First-principles data

| formula | space group | theory | distance from silicon to the closest atom in its first coordination shell [angstrom] | largest Si–ligand distance in the first coordination shell [angstrom] |
|---|---|---|---|---|
| Mg2GeSiN4 | Pc | LDA | 1.740 | 1.765 |
| ordered Hf₀.₂₅Ti₀.₇₅Si₀.₇₅Ge₀.₂₅ | Pm | PBE | 2.419 | 2.867 |
| IrNi₃Si₄ | Pm | r²SCAN | 2.265 | 2.687 |
| SnSi₃CGe₃ | Cm | PBEsol | 1.901 | 2.586 |